Computed values

aminated m-HfO2(001) (3.8 μ-NH2 nm⁻², 3.8 μ-OH nm⁻²), Mo atom (in ClMoO2; bonded to 2 O and Cl, and to N and O of the surface) of the adsorbed product of the step N-H* + MoO2Cl2 → N-MoO2Cl* + HCl, coverage 0.95 per nm²
functional: r2SCAN on r2SCAN+rVV10 geometries
remark: the surface is metastable, as it has a lower form; the product may have lower forms
ground-state Bader charge of Mo: 2.54 e

3C-SiC (F-43m) containing 1.5×10²¹ cm⁻³ of substitutional Tl_Si (3.12% of the Si sublattice), periodic array of neutral dopants, at the undoped r2SCAN lattice, no spin-orbit coupling
functional: HSE06 on r2SCAN geometries
remark: not checked against measurements
theoretical bandgap of the undoped material: 2.223 eV

Hf2Si2O5N2 (amorphous), reaction Si-N + HCl → Si-Cl + H-N of one molecule with one Si-N bond, at one 1.75 Å bond picked for a low transition state, with the attacked Si bonded to 2 O and 2 N, and the leaving N to 3 Si at angles of 110° and 120° to the bond
functional: transition-state theory on r2SCAN+rVV10
remark: not checked against measurements; a learned potential made the glass; other bonds change too; includes the molecule's move from another atom, where it may react more easily; the attacked bond doesn't fully break; a higher saddle may lie on the way; no tunnelling or back reaction
lg A at 25 °C (prefactor A in s⁻¹, incl. ZPVE contribution): 13.8
lg A at 400 °C (prefactor A in s⁻¹, incl. ZPVE contribution): 13.5
lg A at 900 °C (prefactor A in s⁻¹, incl. ZPVE contribution): 13.4

SiO2-covered 4H-SiC(1-100), O atom (bonded to 1 C at 1.13 Å; bonded to the added C; 2.2 Å into the amorphous SiO2 from the interface) at interstitial C (charge +1; spin moment 1 μB; 1.1 Å into the amorphous SiO2 from the interface) in a stack
functional: HSE06 ΔSCF
remark: atoms' shifts narrowly missed their lab check; one small model of the interface; the mean of any spin-split line; includes a wider rearrangement of the stack; atoms move off their sites
O 1s chemical shift from the average binding energy in the bulk-like region of the amorphous SiO2 in the absence of the defect: 2.63 eV

hafnium zirconate (HfZrO4) [#7], Al-for-Hf substitution complexed with a Si-for-Hf substitution, polar orthorhombic phase, Hf and Zr in alternate (001) planes, charge 0, spin 1/2, about C1 symmetry, nucleus: Zr with 7 O at 2.05 to 2.32 Å, 3.44 Å from the atom with the most spin
functional: r2SCAN on HSE06 geometries
remark: a lower, rearranged state exists; the isotropic part is numerically unsure by about 3 MHz; the isotropic part lacks core polarization; in a test radical the isotropic part was over 25% off the all-electron value
⁹¹Zr isotropic hyperfine coupling constant: 3.78 MHz

hafnon (hafnium(IV) silicate), Re-for-Hf substitution
functional: r2SCAN with HSE06 band edges
remark: such peaks were too low in GaN
free-to-bound emission peak (radiative electron capture, initial q = +1): 2.45 eV

α-cristobalite SiO2(101) with 4.9 single silanols per nm², band of the O-H stretch of OH bonded to Si (one mode per cell) at the reacting site before the step B-O-H* + HfCl4 → B-O-HfCl3* + HCl (earlier: BCl3 binds at O-H and loses Cl as HCl, then H2O replaces the grafted group's Cl with OH, releasing HCl (twice)), 1.6 nm² cell
functional: r2SCAN+rVV10
remark: such values missed their lab check in r2SCAN+rVV10
harmonic frequency ω: 3769 cm⁻¹
anharmonic wavenumber ν̃_anh (Morse approximation): 3579 cm⁻¹
harmonic band position after H → D exchange: 2745 cm⁻¹

non-crystalline In–Ga–Zn oxide with [In]:[Ga]:[Zn] = 3:1:1, Ga atom (bonded to 4 O at 1.81 to 1.88 Å), defect-free, quenched sample 8
functional: DFT-r2SCAN
remark: such values missed their lab check; a learned potential made the glass
⁷¹Ga NMR quadrupolar coupling parameter C_Q: -14.4 MHz
asymmetry η_Q of the quadrupole coupling tensor: 0.41

SiHCl3* → SiCl3* + H* on tetragonal MoSi2(112), Si-terminated, 4.0 N(CH3)2 nm⁻² precoverage, 1.24 nm² cell
functional: r2SCAN+rVV10//rev-vdW-DF2
remark: the same calculation in rev-vdW-DF2 missed its lab check on clean surfaces' barriers; the barrier may be too low, as DFT didn't follow the whole path
forward activation barrier from the adsorbed reactant: 1.15 eV
E_a,app (from the gas-phase reactant): 0.81 eV

unpassivated germanium (100) in the p(2×2) tilted-dimer structure, Zr atom (in C6H18N3Zr; bonded to 3 N, and to 2 Ge of the surface) of the adsorbed product of the step Zr(NMe2)4 → Zr(NMe2)3* + NMe2*, coverage 0.78 per nm²
functional: HSE06 ΔSCF on r2SCAN+rVV10 geometries
remark: not checked against measurements; the product may have lower forms; less sure, as electrons probably drifted into a level that the hole pulls down; less sure for a transition metal in a compound
Zr 3d5/2 CLS relative to Zr bonded to 4 N in gaseous TDMAZ: 0.06 eV

a single Hf adatom on Ir(100)
functional: transition-state theory on RPBE with r2SCAN+rVV10's prefactor
remark: the same calculation in r2SCAN+rVV10 missed its lab check on barriers
adatom hop rate per path along the easy diffusion direction at 25 °C: 1.8e-08 s⁻¹
adatom hop rate per path along the easy diffusion direction at 100 °C: 0.00020 s⁻¹
adatom hop rate per path along the easy diffusion direction at 250 °C: 7.7 s⁻¹
adatom hop rate per path along the easy diffusion direction at 400 °C: 2700 s⁻¹

product complex formed when Sc(N(CH3)2)3 is protonolyzed by CH3OH in the gas phase to Sc(N(CH3)2)2(CH3O) and HN(CH3)2, singlet
functional: ωB97X-D3(BJ)
length of the Sc–N bond that is cleaved in the reaction: 2.29 Å
MBO(Sc–N) for the bond broken during the reaction: 0.33
length of the H–O bond that is cleaved in the reaction: 3.30 Å
MBO(H–O) for the bond broken during the reaction: 0.00
separation of the scandium and oxygen atoms between which the reaction forms a bond: 1.90 Å
scandium-oxygen bond order from Mayer analysis for the bond that the reaction forms: 0.80

non-crystalline In–Ga–Zn oxide with [In]:[Ga]:[Zn] = 1:4:1, H atom (neighbours Ga at 1.60 Å (which has 4 O); nearest O at 2.68 and 2.69 Å) at an O vacancy holding one H (charge +1; as H on metal; the missing O was bonded to 2 Ga; nearest metals Ga at 1.8 Å, Ga at 2.4 Å, Zn at 2.7 Å, Ga at 2.9 Å and Zn at 3.0 Å)
functional: DFT-r2SCAN
remark: such values missed their lab check, which had only other elements; a learned potential made the glass
nuclear quadrupole coupling constant C_Q of ²H: 0.066 MHz
asymmetry η_Q of the quadrupole coupling tensor: 0.07

interstitial carbon close to the interface of Al2O3 with the (0001) face of 4H-SiC, 1.0 Å into the amorphous Al2O3 from interface 1, the Si face, (0001), of 4H-SiC against Al2O3, bonded to 1 O + 1 Si at charge +2, bonded to 1 Al + 1 H + 1 O + 1 Si at charge -2
functional: DFT-HSE06
remark: one site in one model
total spin magnetic moment (q = +1): 1 μ_B
nearest-neighbour distance of the C atom (C–O), q = +1: 1.169 Å
net atomic charge on the C atom from IAO population analysis, charge state +1: 0.05 e
Hirshfeld spin on the main spin-bearing atom, C, q = +1: 0.35 μ_B

orthorhombic diantimony triselenide [#62], Pd-for-Sb substitution, on the 4c site with 5 Se neighbours at a mean 2.84 Å, in the growth that favours it most, with chemical potentials relative to the elements of -0.7 eV for Pd and -0.52 eV for Sb
functional: r2SCAN+rVV10 with HSE06 band edges
remark: not checked against measurements
defect formation energy of the +1 charge state for E_F at the valence band edge: 0.70 eV
defect formation energy of the 0 charge state for E_F at the valence band edge: 1.02 eV
defect formation energy of the -1 charge state for E_F at the valence band edge: 1.72 eV
defect formation energy of the -2 charge state for E_F at the valence band edge: 3.04 eV
defect formation energy of the -3 charge state for E_F at the valence band edge: 3.83 eV
defect formation enthalpy with the Fermi energy at midgap: 1.02 eV

CO adsorbed on bare IrO2(110), coverage 0.83 per nm², intact
functional: r2SCAN+rVV10
remark: the thin slab distorts
shortest C_ads–Ir_surf bond distance: 1.85 Å
largest C-O bond length change, adsorbed minus free molecule: 0.012 Å